Computed values

compound  case  functional  remark  fragmentation energy at 0 K [eV]
ZrF(OH)⁻ + OH dissociation channel of gas-phase ZrF(OH)2⁻  -  ωB97M-V//ωB97X-D3(BJ)  not checked against measurements  5.34
gas-phase reaction TiCl(NH2)3⁻ → Ti(NH2)3⁻ + Cl  -  ωB97M-V//ωB97X-D3(BJ)  not checked against measurements; a ground state's spin is unsure; spin-contaminated  5.49
the gas-phase dissociation HfCl3(dmp)⁻ → HfCl2(dmp) + Cl⁻  dmp: 3-dimethylaminopropyl  ωB97M-V//ωB97X-D3(BJ)  not checked against measurements  2.18
gas-phase fragmentation of the SO2H2⁻ anion to H⁻ and neutral HSO2  -  ωB97M-V//ωB97X-D3(BJ)  not checked against measurements; the ion is at best metastable; a dipole-bound anion wouldn't show in this basis  2.08
neutral loss of I from rearranged gaseous CBr2I2⁺ yielding the fragment ion CBr2I⁺  -  ωB97M-V//ωB97X-D3(BJ)  not checked against measurements  0.12
gas-phase dissociation Mo(CO)2(PMe3)⁺ → Mo(CO)2⁺ + PMe3  -  ωB97M-V//ωB97X-D3(BJ)  not checked against measurements; far from the other functionals  2.57
gas-phase dissociation BF3(PMe3)⁺ (in loosely held pieces) → BF3⁺ + PMe3  -  ωB97M-V//ωB97X-D3(BJ)  not checked against measurements  7.56
the gas-phase dissociation InH(OEt)⁻ → In(OEt)⁻ + H  -  ωB97M-V//ωB97X-D3(BJ)  not checked against measurements  2.63
gas-phase dissociation Mg(NEtMe)(OH)⁻ → Mg(NEtMe)⁻ + OH  -  ωB97M-V//ωB97X-D3(BJ)  not checked against measurements  3.80
H⁺ loss from the rearranged gas-phase MoH2Cl⁺ ion to give MoHCl  -  ωB97M-V//ωB97X-D3(BJ)  not checked against measurements  7.87
gas-phase unimolecular decomposition of the CoH(CO)2 cation to Co(CO)2 + H⁺  -  ωB97M-V//ωB97X-D3(BJ)  not checked against measurements; the double hybrid and the other functionals disagree  8.27
dissociation of gas-phase ReO(NH2)⁺ into Re(NH2)⁺ and O  -  ωB97M-V//ωB97X-D3(BJ)  not checked against measurements  5.87
gas-phase dissociation RhCp(chd)⁺ → Rh(chd) + Cp⁺  chd: 1,3-cyclohexadiene  ωB97M-V//ωB97X-D3(BJ)  not checked against measurements  6.10
gas-phase dissociation GaH2(OtBu)⁻ → GaH(OtBu)⁻ + H  -  ωB97M-V//ωB97X-D3(BJ)  not checked against measurements  2.00
gas-phase dissociation TeH(NHMe)⁺ → Te(NHMe) + H⁺  -  ωB97M-V//ωB97X-D3(BJ)  not checked against measurements  8.19
gas-phase dissociation SnH3(SiMe3)⁻ → SnH3 + SiMe3⁻  -  ωB97M-V//ωB97X-D3(BJ)  not checked against measurements; the ion is at best metastable  1.63
the gas-phase dissociation CrI⁺ → Cr + I⁺  -  ωB97M-V//ωB97X-D3(BJ)  not checked against measurements; includes a large, rough spin-orbit shift  5.00
the gas-phase dissociation SiFCl3⁺ → SiCl3 + F⁺  -  ωB97M-V//ωB97X-D3(BJ)  not checked against measurements  12.44
gas-phase fragmentation of the Si3H8⁻ anion to H⁻ and neutral SiH(SiH3)2  -  ωB97M-V//ωB97X-D3(BJ)  not checked against measurements; the ion is at best metastable  2.78
gas-phase unimolecular decomposition of the CF3CF2CH3 cation to CH3CF2CF2 + F⁺  parent molecule: 1,1,1,2,2-pentafluoropropane  ωB97M-V//ωB97X-D3(BJ)  not checked against measurements  11.45
gas-phase dissociation c-C4H2F4⁺ (rearranged) → C4H2F3⁺ (SMILES F[C]1C=CC1(F)F) + F  parent molecule: 3,3,4,4-tetrafluorocyclobutene  ωB97M-V//ωB97X-D3(BJ)  not checked against measurements  2.33
dissociation of BCl⁺ in vacuum into a neutral boron atom and a singly charged chlorine cation  -  ωB97M-V//ωB97X-D3(BJ)  not checked against measurements  8.39
gas-phase dissociation GeH2(NHMe2)⁻ (in loosely held pieces) → GeH(NHMe2)⁻ (as loosely held pieces) + H  -  ωB97M-V//ωB97X-D3(BJ)  not checked against measurements  2.88
reaction TiF2(OH)2⁺(g) → TiF2(OH)⁺(g) + OH(g)  -  ωB97M-V//ωB97X-D3(BJ)  not checked against measurements  1.69